Calculated properties

The reaction Hf(NMe2)4 → C8H23HfN4* + H* (by C-H scission; Hf(NMe2)4 = tetrakis(dimethylamido)hafnium) at a full inhibitor layer of 1,3-diisopropylimidazol-2-ylidene (bound by IiPr → IiPr*; 1.3 per nm²) on bare Cu(111) (1.48 nm² cell) was studied in r2SCAN+rVV10 (remark: not checked against measurements), where its transition-state energy referenced to the reactants at infinite separation equals 0.47 eV, its energy barrier with respect to the adsorbed state equals 1.39 eV and its E(adsorbed products) − E(separated reactants) equals 0.15 eV.